{"formula": "layered hexagonal AlN doped with 16.7 cat% La, held flat", "case": "clamped to the wurtzite phase's (0001) plane at 0% biaxial strain, one quasi-random Al40La8N48 cell", "xc": "PBEsol", "remark": "the same calculation in HSE06 missed its lab check", "theoretical E_gap (counting any defect levels) [eV]": 1.8}
{"formula": "Ce-substituted Pca2₁ HfO₂, 12.5% of cation sites", "case": "(001) film at 0% biaxial strain, one quasi-random Hf28Ce4O64 cell", "xc": "HSE06 on r²SCAN+rVV10 geometries", "remark": "not checked against measurements", "theoretical E_gap (counting any defect levels) [eV]": 3.9}
{"formula": "rutile TiO₂ codoped with 4 Sc_Ti and 4 Sb_Ti per 8 f.u.", "case": "lowest arrangement found, stress-free, space group Cmmm", "xc": "DD-PBE0 on r²SCAN+rVV10 geometries", "remark": "not checked against measurements", "theoretical E_gap [eV]": 3.9}
{"formula": "antiparallel bilayer of boron phosphide on MoS2 in AbA Cb stacking", "case": "sites lettered from the bottom, anions in capitals, strained to a common lattice", "xc": "LDA", "remark": "not checked against measurements", "theoretical E_gap [eV]": 0.8}
{"formula": "antiparallel bilayer HfSe₂ with AbC AcB stacking", "case": "at -4% biaxial strain, sites lettered from the bottom, anions in capitals", "xc": "rev-vdW-DF2", "remark": "not checked against measurements; rough, as the gap is nearly or fully closed; a negative gap means that bands overlap", "theoretical E_gap [eV]": -0.1}
{"formula": "niobium-doped tetragonal Hf₀.₅Zr₀.₅O₂ (P42/nmc), 12.5% of cation sites occupied by Nb, with compensating vacancies on 3.12% of cation sites", "case": "stress-free, one quasi-random Zr14Hf13Nb4O64 cell", "xc": "PBEsol", "remark": "not checked against measurements; the tetragonal cell is distorted, and is tetragonal only on average", "theoretical E_gap (counting any defect levels) [eV]": 3.1}
{"formula": "tetragonal HfO₂ (P42/nmc) whose O sites are 3.12% vacant, uncompensated", "case": "clamped to the polar phase's (111) plane at 0% biaxial strain, in its own lowest orientation, Hf32O62 cell", "xc": "HSE06 on r²SCAN+rVV10 geometries", "remark": "not checked against measurements", "theoretical E_gap (counting any defect levels) [eV]": 2.0}
{"formula": "polar orthorhombic (Pca21) HfO2 with Mg on 6.25% of the cation sites and compensating vacancies on 3.12% of the O sites", "case": "(001) film at 0% biaxial strain, one quasi-random Hf30Mg2O62 cell", "xc": "r²SCAN+rVV10", "remark": "not checked against measurements", "theoretical E_gap (counting any defect levels) [eV]": 4.3}
{"formula": "magnesium-doped HfO₂, antipolar orthorhombic phase (Pbca), 3.12% of cation sites doped, 1.56% of oxygen sites vacant as compensation", "case": "clamped to the polar phase's (111) plane at +2% biaxial strain, in its own lowest orientation, one quasi-random Hf31MgO63 cell", "xc": "LDA", "remark": "not checked against measurements", "theoretical E_gap (counting any defect levels) [eV]": 3.8}
{"formula": "perovskite SrHfO₃ with 1 V_Sr + 1 V_O per 8 f.u.", "case": "lowest arrangement found, stress-free, space group Pm", "xc": "LDA", "remark": "not checked against measurements", "theoretical E_gap [eV]": 2.9}
{"formula": "monoclinic P21/c ZrO₂ co-doped with Y (6.25%) and Ta (6.25%) on the cation sublattice", "case": "stress-free, one quasi-random Zr28Y2Ta2O64 cell", "xc": "HSE06 on r²SCAN+rVV10 geometries", "remark": "not checked against measurements", "theoretical E_gap (counting any defect levels) [eV]": 5.1}
{"formula": "zinc blende AlN doped with Zr on 6.25% of cation sites, charge-compensated by cation vacancies on 2.08% of cation sites", "case": "stress-free, one quasi-random Al44Zr3N48 cell", "xc": "HSE06 on r²SCAN+rVV10 geometries", "remark": "this method missed its lab check", "theoretical E_gap (counting any defect levels) [eV]": 2.9}